Computed values

Task: estimate the HSE06 hybrid DFT result for the (100) surface of AlAuCa (space group P4/nmm, no. 129) (10.7 Å film).
Answer: calculated band gap 0.0 eV

Task: estimate the mBEEF result for BaGeIn (space group P3m1, no. 156).
Answer: calculated band gap 0.0 eV

Task: estimate the HSE06 hybrid DFT result for a (010) film of Sc3Ta2NbC6 (about 14 Å thick ({11-20} on the underlying hexagonal axes)).
Answer: calculated band gap 0.0 eV

Task: estimate the HSE06 hybrid DFT result for MoN8U2W (space group I4/mmm, no. 139).
Answer: calculated band gap 0.0 eV

Q: What does HSE06 hybrid DFT give for As3Ba (space group C2/m, no. 12)?
A: The calculated band gap is 1.0 eV.

Task: estimate the HSE06 hybrid DFT result for the (100) surface of Cs3O4Ta (space group I-42m, no. 121) (15.3 Å film).
Answer: calculated band gap 3.9 eV

Task: estimate the HISS result for Cu3Hf (space group Pmmn, no. 59).
Answer: calculated band gap 0.0 eV

Measurements on bulk NbO4Y (C2/c) find an optical gap of 4.3 eV (luminescence excitation spectrum).
Q: What does DFT (PBEsol) give for the (001) surface of tetragonal NbO4Y (space group I41/a, no. 88) (13.6 Å film)?
A: The calculated band gap is 3.7 eV.